DFT results

CaNi3B2 (P6/mmm) by r2SCAN → resistivity times mean free path along worst axis 20.9 ×10⁻¹⁶ Ω m²
VNiIr (Cm) by r2SCAN → resistivity times mean free path along worst axis 19.9 ×10⁻¹⁶ Ω m²
Ti2Ni3Pt4 (C2/m) by r2SCAN → resistivity times mean free path along worst axis 20.4 ×10⁻¹⁶ Ω m², spin polarisation of current 19 %
Ru2Ir3 (C2/c) by r2SCAN → resistivity times mean free path along worst axis 6.07 ×10⁻¹⁶ Ω m²
Mg4TaNb3N8 (R-3m) by r2SCAN → resistivity times mean free path along worst axis 42.4 ×10⁻¹⁶ Ω m²
AcIr3Ge2 (P6/mmm) by r2SCAN → resistivity times mean free path along worst axis 39.7 ×10⁻¹⁶ Ω m²
Y2Rh4SnGe3 (P-4m2) by r2SCAN → resistivity times mean free path along worst axis 20.5 ×10⁻¹⁶ Ω m²
VNi12Ge3 (P4/mmm) by r2SCAN → resistivity times mean free path along worst axis 83.8 ×10⁻¹⁶ Ω m²
Zr3Rh4 (R-3) by r2SCAN → resistivity times mean free path along worst axis 23.1 ×10⁻¹⁶ Ω m²
CoRh2Zn (P4/mmm) by r2SCAN → resistivity times mean free path along worst axis 14.7 ×10⁻¹⁶ Ω m², spin polarisation of current 40 %
SrCaPt8B2 (P6/mmm) by r2SCAN → resistivity times mean free path along worst axis 19.1 ×10⁻¹⁶ Ω m²
CrFeRh2 (Pmmm) by r2SCAN → resistivity times mean free path along worst axis 14.5 ×10⁻¹⁶ Ω m²